DFT results

At the WC level, monoclinic Al₇Co₂Nb₂Ta in Cm (+1.5% uniaxial strain along [010]) shows a density of states within about 0.4 eV of the Fermi level of 0.671 states/eV per atom.
According to DFT (r2SCAN), cubic SnCaS₃ in Pm3̄m (at 12 GPa) has a Poisson's ratio (Hill average) of 0.335, a longitudinal speed of sound in a polycrystal of 6.645 km/s, a transverse speed of sound in a polycrystal of 3.313 km/s and an elastic Debye temperature of 398.8 K.
At the DFT (PBEsol) level, monoclinic ZnCd₃Mg₂S₆ in P2/m (remark: doubtful: the gap is so narrow that the bands may be crossed or inverted) shows a calculated band gap of 0.1 eV.
At the DFT (PBEsol) level, rhombohedral MoZr₃C₄ in R3̄m (remark: without LO-TO splitting) shows a top optical phonon of 665 cm⁻¹.
At the DFT (PBEsol) level, RbNaCdTe2 in Cm (remark: doubtful) shows a hole mass (harmonic mean over directions) of 0.494 m_e.
According to DFT (r2SCAN), tetragonal Ir₂Mo₅Ti in P4̄m2 (+3% uniaxial strain along [100]) has a lattice constant c of 4.912 Å, a density of 12.12 g/cm³, a mean distance to the nearest neighbour of 2.547 Å, a shortest distance from Mo to its first shell of neighbours of 2.447 Å, a longest distance from Mo to its first shell of neighbours of 3.113 Å and a mean transverse strain of -0.681 %.
At the PET-OMat-S (machine-learned potential) level, NaCrTe2 in R-3m shows an energy of formation of -0.4 eV per atom.
According to r2SCAN-L, monoclinic AgMoSr₂O₆ in C2/m (on the lattice of Ba2MoAgO6) has a density of states within about 0.2 eV of the Fermi level of 0.484 states/eV per atom.